Computed values

formula & symmetry & method & remark & result \\
\hline
Sr₅PbSe₆ & C2/m & HSE06 & - & calculated smallest direct gap 3.50 eV; bandgap calculated with spin–orbit coupling (SOC) 3.18 eV; calculated smallest same-k valence-to-conduction gap with SOC 3.29 eV \\
Zn₄Ta₂O₉ & P3̄c1 & r2SCAN & - & calculated smallest direct gap 3.64 eV; bandgap calculated with spin–orbit coupling (SOC) 3.56 eV \\
RbNpN₂ & C2/m & HSE06 & - & calculated smallest direct gap 2.11 eV \\
Ag3Al2F9 & R-3c & r2SCAN & - & calculated smallest direct gap 2.97 eV \\
AcCrUO6 & P-31c & HSE06 & - & calculated smallest direct gap 3.16 eV; bandgap calculated with spin–orbit coupling (SOC) 2.93 eV \\
narsarsukite (Na₂TiSi₄O₁₁) & - & HSE06 & - & calculated smallest direct gap 4.47 eV; bandgap calculated with spin–orbit coupling (SOC) 4.46 eV \\
K₄MnO₄ & P1̄ & HSE06 & - & calculated smallest direct gap 2.49 eV \\
Ca₂AlWO₆ & P2₁/c & HSE06 & - & calculated smallest direct gap 1.48 eV \\
RbKFeO3 & P-1 & HSE06 & - & calculated smallest direct gap 2.49 eV \\
RbI2Br & Cm & HSE06 & - & calculated smallest direct gap 2.87 eV; bandgap calculated with spin–orbit coupling (SOC) 2.18 eV; calculated smallest same-k valence-to-conduction gap with SOC 2.63 eV \\
calcium tellurite (CaTeO₃) & P2₁/c & HSE06 & - & calculated smallest direct gap 4.44 eV; bandgap calculated with spin–orbit coupling (SOC) 4.43 eV; calculated smallest same-k valence-to-conduction gap with SOC 4.43 eV \\
CsRbK₂V₂O₇ & C2/m & r2SCAN & - & calculated smallest direct gap 3.87 eV \\
BaPd2S4 & P21/m & HSE06 & - & calculated smallest direct gap 2.00 eV; bandgap calculated with spin–orbit coupling (SOC) 1.78 eV \\
NaGdCoWO₆ & P2₁ & HSE06 & - & calculated smallest direct gap 3.74 eV; bandgap calculated with spin–orbit coupling (SOC) 3.62 eV \\
C₂₀H₃₂CdN₄O₆S₂ & P1̄ & HSE06 & - & calculated smallest direct gap 4.06 eV; bandgap calculated with spin–orbit coupling (SOC) 4.01 eV \\
Rb₂CaVCl₆ & Fm3̄m & r2SCAN+U+rVV10 & - & calculated smallest direct gap 3.20 eV \\
K₂BiScTe₄ & P2/m & HSE06 & - & calculated smallest direct gap 2.17 eV; bandgap calculated with spin–orbit coupling (SOC) 1.39 eV; calculated smallest same-k valence-to-conduction gap with SOC 1.39 eV \\
KLiPuCl₅ & C2/c & HSE06 & - & calculated smallest direct gap 3.54 eV \\
C11H11N5O7 & P-1 & r2SCAN+rVV10 & - & calculated smallest direct gap 1.98 eV \\
Gd₂SnAt₂ & P3̄m1 & HSE06 & - & calculated smallest direct gap 0.29 eV \\
C12H8Cl2MnN4 & P21/c & HSE06 & - & calculated smallest direct gap 3.21 eV \\
Mg₂Zn₂As₃ & C2/m & HSE06 & - & calculated smallest direct gap 0.70 eV; bandgap calculated with spin–orbit coupling (SOC) 0.54 eV \\
LiPuCl₆ & P3̄1m & r2SCAN+rVV10 & - & calculated smallest direct gap 1.04 eV; bandgap calculated with spin–orbit coupling (SOC) 1.04 eV \\
lead vanadate fluorapatite (Pb₅V₃O₁₂F) & - & HSE06 & - & calculated smallest direct gap 4.25 eV; bandgap calculated with spin–orbit coupling (SOC) 3.88 eV; calculated smallest same-k valence-to-conduction gap with SOC 4.09 eV \\
KBiIF₃ & C2/m & HSE06 & - & calculated smallest direct gap 4.02 eV; bandgap calculated with spin–orbit coupling (SOC) 2.99 eV; calculated smallest same-k valence-to-conduction gap with SOC 3.13 eV \\
C₈H₂₂CeCl₃O₃ & P1̄ & HSE06 & - & calculated smallest direct gap 4.68 eV \\
Rb2SmTbO4 & P2/m & HSE06 & 4f levels left out & calculated smallest direct gap 4.97 eV \\
RbNaAsH & P3m1 & HSE06 & - & calculated smallest direct gap 1.82 eV; bandgap calculated with spin–orbit coupling (SOC) 1.45 eV \\
FeAl(BO₃)₂ & R3̄ & GW (G₀W₀@r2SCAN) & - & calculated smallest direct gap 4.07 eV; bandgap calculated with spin–orbit coupling (SOC) 4.06 eV; quasi-particle pole strength at the valence band top 0.73; Z_CBM 0.64 \\
RbGeSbTe₃ & P2₁/m & HSE06 & - & calculated smallest direct gap 1.25 eV; bandgap calculated with spin–orbit coupling (SOC) 0.93 eV; calculated smallest same-k valence-to-conduction gap with SOC 1.19 eV \\
Ba₂TeCl₂ & P3̄m1 & HSE06 & - & calculated smallest direct gap 4.02 eV; bandgap calculated with spin–orbit coupling (SOC) 3.48 eV; calculated smallest same-k valence-to-conduction gap with SOC 3.83 eV \\
AmAt₂·2H₂O & C2/c & HSE06 & - & calculated smallest direct gap 1.81 eV \\